HSE06 hybrid DFT run on InPd₇Sb₂As₂ (C2/m, no. 12), arsenic-site gallium, 1-in-8 replacement finished: density of states within about 0.4 eV of the Fermi level = 0.289 states/eV per atom
DFT (PBEsol) run on calcite LuBO₃ (R3̄c, no. 167) finished: calculated band gap = 4.99 eV
DFT-LDA run on MnFe2CoPt2 (P4mm) (remark: doubtful: it includes the strain energy of another functional's geometry) finished: energy of formation = -0.03 eV per atom
DFT-LDA run on AlIrTaLi (F4̄3m, no. 216) finished: hole mass (harmonic mean over directions) = 0.260 m_e
DFT (PBEsol) run on IrRu₂ (P3̄m1, no. 164) finished: density of states within about 0.2 eV of the Fermi level = 0.832 states/eV per atom
r2SCAN+SOC run on HfPo (P6₃/mmc, no. 194) (remark: doubtful: it includes the strain energy of another functional's geometry) finished: energy of formation = -0.05 eV per atom
r2SCAN meta-GGA run on NiBiTe (P3m1), Sb substituting for Bi, 1 in 9 finished: lattice constant a = 3.924 Å, lattice constant c = 5.440 Å, mean distance from the doped site to its 3 nearest neighbours = 2.566 Å, change in volume per atom = -0.407 %
HSE06 hybrid DFT run on Sr₃GeO (Imma, no. 74), germanium-site arsenic, 1-in-8 replacement (remark: doubtful) finished: calculated widest gap near the Fermi level = 0.582 eV, net spin moment of the cell = 0.500 μB, largest spin moment on one atom = 0.018 μB
HSE06 hybrid DFT run on Ga₂BP₃ (P3m1, no. 156), (112̄0) slab, film 3.6 angstroms in thickness finished: calculated band gap = 2.54 eV
SevenNet-0 (machine-learned potential) run on Ni₃Mg₂LiH₉ (P3̄m1, no. 164) finished: volume = 7.3 Å³ per atom
HSE06+D3 run on Bi₂SeS₃ (Cm, no. 8) finished: density = 6.575 g/cm³, mean distance to the nearest neighbour = 2.458 Å, lattice constant a = 16.09 Å, lattice constant b = 4.049 Å, lattice constant c = 11.61 Å, β of the conventional cell = 127.6 °
DFT (PBEsol) run on CoMn₂O₆, manganese-site iron in a sheet, 16.7% Fe substitution (remark: not the ground state) finished: largest spin moment on one atom = 2.501 μB
rSCAN run on Heusler Co2MnGa (Fm-3m), (110) surface, 8.0 Å film finished: work function = 4.80 eV
r2SCAN meta-GGA run on LaZnHfAs3 (P21/m) finished: density of states within about 0.4 eV of the Fermi level = 0.112 states/eV per atom
PET-OMAD-S (machine-learned potential) run on SnAu₂Ba₂As (P6̄m2, no. 187), arsenic-site germanium, 1-in-4 replacement finished: substitution energy = 0.62 eV
DFT (PBEsol) run on Mn₂CrC (Cmcm, no. 63), (110) slab, film 5.1 angstroms in thickness (remark: doubtful) finished: surface energy = 3.96 J/m²
DFT (PBEsol) run on SrSc4Zn5, (110) film, about 7 Å thick (on the ordered crystal's own axes), with Ba for the outermost Sr finished: density of states within about 0.2 eV of the Fermi level = 0.900 states/eV per atom
r2SCAN+D3(BJ) run on beta-GaSe, selenium-site niobium, 1-in-16 replacement finished: lattice constant a = 3.747 Å, lattice constant c = 15.47 Å, mean distance from the doped site to its 3 nearest neighbours = 2.696 Å, change in volume per atom = -4.379 %
DFT (PBEsol) run on Pd₂US₄ (C2/c, no. 15), sulfur-site selenium, 1-in-16 replacement finished: lattice constant a = 9.455 Å, lattice constant b = 11.83 Å, lattice constant c = 6.719 Å, mean distance from the doped site to its 2 nearest neighbours = 2.436 Å, change in volume per atom = 0.116 %
PET-MAD-S 1.6 (machine-learned potential) run on Al₂ZnPtY (I4mm, no. 107) finished: elastic constant C44 = 42.10 GPa, Poisson's ratio (Hill average) = 0.365, longitudinal speed of sound in a polycrystal = 4.301 km/s, transverse speed of sound in a polycrystal = 1.981 km/s, elastic Debye temperature = 251.7 K
PBE0-1/3 run on LaMnO3 (Pnma) (remark: doubtful) finished: calculated widest gap near the Fermi level = 1.322 eV [measured: band gap = 1.1 eV (approximate, p-type)]
DFT-LDA run on Ir₈BaP₄ (I4/m, no. 87), (110) slab, film 22.0 angstroms in thickness finished: work function = 5.32 eV
r2SCAN meta-GGA run on W₃TiN₄ (Imm2, no. 44), neutral nitrogen monovacancy (next to 2 Ti and 4 W), calculated in a cell of 32 atoms finished: density of states within about 0.4 eV of the Fermi level = 0.356 states/eV per atom
r2SCAN meta-GGA run on AlGa₃P₃Sb (R3m, no. 160), neutral antimony monovacancy, calculated in a cell of 32 atoms (remark: doubtful: the moment doesn't fit the electron count, so bands are partly filled on this k-mesh) finished: calculated gap between filled and empty levels = 0.000 eV
HISS+SOC run on In₃P₂Sb (Cmc2₁, no. 36), (110) slab, film 8.4 angstroms in thickness finished: ionization potential = 5.66 eV
DFT (PBEsol) run on SrCrNiP2 (I-4m2), neutral C interstitial, 25-atom cell finished: largest shift of a host atom = 0.030 Å
DFT (PBEsol) run on Sb₃AsAg₄Se₈ (R3̄m, no. 166) finished: volume = 22.2 Å³ per atom
DFT-LDA run on YSc2Ni3 (P4/mmm), (110) surface, 4.5 Å film finished: density of states within about 0.2 eV of the Fermi level = 0.763 states/eV per atom
HSE06 hybrid DFT run on Ni₂Sc₃Mg (P4/mmm, no. 123), (110) slab, film 6.7 angstroms in thickness (remark: doubtful) finished: density of states within about 0.2 eV of the Fermi level = 0.552 states/eV per atom
PBEsol+DMFT run on CoTlCl₃ (P6₃/mmc, no. 194) finished: largest lasting moment of a d shell in the paramagnet = 2.868 μB, largest instantaneous moment of a d shell = 2.892 μB
HSE06 hybrid DFT run on MnPbTeO6 (P312), (11-20) surface, 7.7 Å film (remark: not the ground state) finished: mean distance to the nearest neighbour = 1.892 Å, distance between the film's outermost nuclei = 7.364 Å, shortest distance between two atoms = 1.698 Å
PET-MAD-S 1.6 (machine-learned potential) run on Sn₂Te₃ (R3̄m, no. 166), neutral tellurium monovacancy (3-fold site), supercell size: 35 atoms, chemical potential limit: Sn-rich (remark: doubtful: it includes the strain energy of another functional's geometry) finished: defect formation energy = 0.69 eV